Calculated properties

| Formula | Space group | Case | Theory | Remark | Result |
|---|---|---|---|---|---|
| fluorinated monoclinic HfO2(-111), with 18.3 F per nm² | - | Cl atom (bonded to Zr, and to Hf of the surface) of intact adsorbed ZrCl4, coverage 0.76 per nm² | HSE06 ΔSCF on r2SCAN+rVV10 geometries | its lab check passed, but had no case like this; the surface is metastable, as it has a lower form; partly dissociated, with a bond stretched by over 18% | EB(Cl 2p3/2) (adsorbate-free surface E_vac = 0, calibrated to one experimental line) 204.83 eV |
| a single Ni adatom on Nb(100) | - | - | r2SCAN+rVV10 | this method missed its lab check on barriers | barrier for replacement of a surface-layer atom by the adatom (exchange process) 1.182 eV |
| SiBr2I adsorbed on the ScSi (010) face terminated by scandium and silicon (c axis shortest, b axis longest) | - | - | RPBE//rev-vdW-DF2 | the same calculation in rev-vdW-DF2 missed its lab check; some starts fell apart, so it may be short-lived | ΔE_form (ref. HBr(g), SiH4(g), HI(g), H2(g)) -3.82 eV |
| Rh (elemental rhodium) | Fm-3m, #225 | C-H interstitial pair, 108-site supercell, 2.77 Å apart, sharing 2 host neighbours, C beside 6 Rh, H beside 6 Rh | PBEsol on rescaled r2SCAN geometries | not checked against measurements | binding energy (positive for attraction) -0.023 eV |
| C (carbon) | Fd-3m, #227 | Al_C–Al_C pair, charge +1, spin 1/2, about Cs symmetry, nucleus: Al with 6 C at 1.86 to 2.30 Å and 1 Al at 2.19 Å, part of the defect, 1.94 Å from the atom with the most spin | DFT-HSE06 | - | ²⁷Al nuclear quadrupole coupling constant (NQCC) -14.6 MHz; asymmetry parameter η 0.31; net unpaired spin inside the atomic Voronoi polyhedron 0.051 electrons; atomic s spin population ρs (PAW sphere) -0.007 electrons; p contribution to the site's PAW-sphere spin magnetisation 0.032 electrons; d-orbital spin population in the atom's PAW sphere 0.031 electrons |
| H⁺ on O at the 180° domain wall on (110) of tetragonal PbTiO3 | - | with a and b clamped to SrTiO3, charge +1, defect at (0.5, 0.5, 0) of the non-polar parent's cell, one defect per 91 Å² of wall | r2SCAN+rVV10 | not checked against measurements; uncorrected for its images' field, which can attract the wall | energy of attraction between the defect and the domain wall (negative if they repel) 0.176 eV; absolute value of the defect energy difference between the two domains 0.001 eV |
| Sn_Ga near the interface of an a-SiO2 layer on a-InGaZnO4 (model #2) | - | 3.9 Å into the amorphous InGaZnO4 from interface 1, at a site bonded to 4 O, Fermi level at the VBM of amorphous InGaZnO4, against grey Sn and α-Ga | HISS | one site in one model; a hybrid's energy for a metal is a doubtful reference; not checked against measurements | ΔHf (q = +1) -1.75 eV |
| gaseous SH(OEt) | - | name: ethoxohydridosulfur | binary-encounter-Bethe (BEB) theory on G0W0 levels//ωB97X-D3(BJ) | not checked against measurements | Maxwellian-averaged ionization rate coefficient at an electron temperature of 2 eV 2.8e-16 m³/s; Maxwellian-averaged ionization rate coefficient at an electron temperature of 3 eV 2.2e-15 m³/s; Maxwellian-averaged ionization rate coefficient at an electron temperature of 5 eV 1.5e-14 m³/s; Maxwellian-averaged ionization rate coefficient at an electron temperature of 10 eV 7.8e-14 m³/s |
| the gas-phase dissociative ionization e⁻ + InCl2(hmds) → InCl2⁺ + hmds + 2 e⁻ | - | hmds: bis(trimethylsilyl)amido | ωB97M-V//ωB97X-D3(BJ) | not checked against measurements | 0 K thermochemical threshold energy 11.45 eV |
| ordered Mg0.125Zn0.875Se | F-43m, #216 | Sb_Zn, an ordered alloy, on the 4b site with 4 Se neighbours at a mean 2.47 Å | G₀W₀@r2SCAN + r2SCAN relaxation energies | a charge may not be stable; the host's gap may be too narrow; not converged with the cell's size; not checked against measurements | charge-state transition level (0/-) referenced to the VBM 2.60 eV |
| amorphous indium-zinc oxide (1:1 In:Zn) | - | Zn atom (bonded to 4 O; 2.47 Å from the defect) at interstitial H (charge -1; as a hydroxyl; nearest metals Zn at 2.4 Å, Zn at 2.5 Å, Zn at 2.8 Å, Zn at 2.8 Å and Zn at 2.8 Å) | LAK on r2SCAN geometries | such values missed their lab check; a learned potential made the glass; it may ionize in a larger cell; metals trap two of the electrons, and in HSE06 such forms are almost never as stable as charge +1 | nuclear quadrupole coupling constant C_Q of ⁶⁷Zn 25.1 MHz |
| ferroelectric lithium metaniobate | R3c, #161 | Ba_Nb, with the pure elements as reservoirs | rev-vdW-DF2 with HSE06 band edges | not converged with the cell's size; not checked against measurements | formation energy for EF in the middle of the band gap 6.13 eV; most stable charge state with the Fermi level at midgap -3 e |
| SiH4* on Si-terminated tetragonal WSi2(112) with F* preadsorbed at 16.9 nm⁻² | - | 1.24 nm² cell | optB88-vdW//rev-vdW-DF2 | the same calculation in rev-vdW-DF2 missed its lab check on clean surfaces; the surface itself rearranges; the layer has a lower arrangement that the search missed; may include a further rebuilding of the surface | adsorption energy, with more negative values meaning stronger binding -0.30 eV; shift in adsorption energy vs. the clean surface (positive if weaker) -0.02 eV |
| bare (010) β-Ga2O3 | - | surface Ga atom (bonded to 3 O, and to Cl of the adsorbate; 0.2 Å below the adsorbate-free surface's top heavy atom) beside reacted HCl (split into Cl (on Ga) and H (on O)), coverage 0.73 per nm² | r2SCAN ΔSCF on r2SCAN+rVV10 geometries | its lab check passed, but had no case like this; the surface is metastable, as it has a lower form; other products may be lower | binding energy offset of the gallium 2p3/2 photoemission peak from the substrate's own peak 0.00 eV; Ga 2p3/2 core-level shift excluding final-state screening, relative to the same line of the substrate 0.04 eV; screening component of the substrate-referenced gallium 2p3/2 binding-energy shift -0.04 eV |
| AlH(CH3)2* dissociation to AlH(CH3)* and CH3* on Al–Rh-terminated RhAl(110) with an adlayer of 15.8 Al atoms nm⁻² | - | 1.01 nm² cell | rev-vdW-DF2 | this method missed its lab check on clean surfaces' barriers; the surface itself rearranges | ETS − EIS, with the adsorbed reactant as initial state 0.02 eV; ETS relative to the gas-phase reactant -1.47 eV |
| CH2 on CH2CHCHCH2-precovered Mo(110) (1.8 CH2CHCHCH2/nm²) | - | 1.12 nm² cell | r2SCAN+rVV10//rev-vdW-DF2 | the same calculation in rev-vdW-DF2 missed its lab check on clean surfaces; the layer has a lower arrangement that the search missed | formation energy w.r.t. CH4(g) + H2(g) 0.19 eV; shift in adsorption energy vs. the clean surface (positive if weaker) 0.00 eV |